Ba-substituted perovskite SrHfO3 (2 Ba on Sr sites per 8 formula units), unstressed P21/m structure, one quasi-random configuration, a ≤ b ≤ c in pseudocubic notation by GGA-PBEsol (remark: the same calculation in r2SCAN+rVV10 missed its lab check) -> polar soft-mode frequency ωSM along a 122 cm-1, soft-mode frequency (E ∥ b) 117 cm-1, soft-mode wavenumber along c 199 cm-1, fractional soft-mode contribution to ε_ion along a 0.21, soft-mode dielectric strength normalised to the sum over all polar phonons (E ∥ b) 0.18, soft-mode fraction of the ionic dielectric constant along c 0.31
diamond cubic Si, substitutional manganese impurity, charge -1, spin 2, about Cs symmetry, nucleus: Si with 4 Si at 2.33 to 2.36 Å, 3.94 Å from the atom with the most spin by DD-PBE0 on HSE06 geometries (remark: may be spin-contaminated; the isotropic part lacks core polarization) -> isotropic HFCC of ²⁹Si -6.38 MHz, silicon-29 dipolar hyperfine coupling constant (A∥ − A_iso)/2 -0.69 MHz